Calculations on NiAs-type NiSb (+3% [0001] uniaxial strain, lateral dimensions fixed) with DFT-PBEsol yield a DOS within ~0.2 eV of EF of 0.501 states/eV per atom, a mean carrier speed at the Fermi energy of 6.285 10⁵ m/s, an orientationally averaged unscreened plasma frequency of 6.348 eV, a ħω_p,ab of 6.489 eV, a Drude plasma energy ħω_p along the c axis of 6.057 eV and a mean ρ0 × λ over crystal directions of 9.672 10⁻¹⁶ Ω m².
As measured, unstrained TiN (fcc, Fm-3m) has a resistivity of 21.7 μΩ cm (293 K). As measured, unstrained TiN (rock-salt, Fm-3m) has a resistivity of 25 μΩ cm. Calculations on rock-salt TiN (+2.4% [111] uniaxial strain, lateral dimensions fixed) with DFT-r2SCAN yield a phonon-induced electrical resistivity parallel to the basal plane at room temperature of 19.15 μΩ cm, a c-axis electron-phonon resistivity at room temperature of 20.12 μΩ cm, an electron-phonon coupling constant λ of 0.822 and an electron mean free path at room temperature of 3.271 nm.
Calculations on Cu₂IBr (P-4m2) with DFT-PBEsol yield an isotropic shear modulus μ (Hill approximation) of 14.66 GPa, a Young's modulus (Voigt–Reuss–Hill average) of 40.15 GPa, a highest phonon frequency at q = 0 for the cell used in the calculation of 163.9 cm⁻¹, a formation energy referenced to the F-43m phases of CuBr and CuI of 7.660 meV atom⁻¹, a νH of 0.369 and a longitudinal wave speed cL in a polycrystal of 3.501 km s⁻¹.
With DFT-r2SCAN, we obtain for WGeSi (I4mm) a mean atomic volume of 14.2 Å³ per atom.
Experiment gives Zr2Ir (I4/mcm) a band gap of 0 eV (a metal, no gap). With DFT-PBE, we obtain for Zr₂Ir (I4/mcm) a theoretical VBM–CBM gap of 0.00 eV.
Calculations on zinc-blende BP (F-43m) (+1.5% biaxial strain in the (001) plane) with WC yield a strain energy per atom of 6.058 meV atom⁻¹ and an avg. in-plane stress (+ = tension) of 5.346 GPa.
In the lab, Ta0.4W0.6 (alloy, Im-3m) shows a resistivity of 22.5 μΩ cm (polycrystal, powder metallurgy, read from smoothed curve). With DFT-PBEsol, we obtain for Ta2W3 (R-3m) a phonon-induced electrical resistivity parallel to the basal plane at room temperature of 4.639 μΩ cm, a c-axis electron-phonon resistivity at room temperature of 5.376 μΩ cm, an electron-phonon coupling constant λ of 0.174 and an electron mean free path at room temperature of 23.69 nm.
With DFT-PBEsol, we obtain for CrB-type CaSi (Cmcm) an incompressibility of 57 GPa.